Simulation summary

At the ωB97M-V//ωB97X-D3(BJ) level, gaseous BeI2 (name: beryllium diiodide) shows a Be 2s contribution to the orbital occupied by the extra electron at the optimized anion geometry of 49 %, an I 5p contribution to the orbital occupied by the extra electron at the optimized anion geometry of 18 %, a contribution from outside the free atoms' occupied shells to the extra electron's orbital in the optimised anion of 30 % and an rms radius of the added electron's orbital at the anion equilibrium geometry of 2.3 angstrom.